First-principles data

r2SCAN+rVV10//rev-vdW-DF2 gives C2* decomposition to 2 C* over Mo5Si3(110) with Si termination (remark: not checked against measurements) an energy of reaction with all species adsorbed separately of -0.03 eV.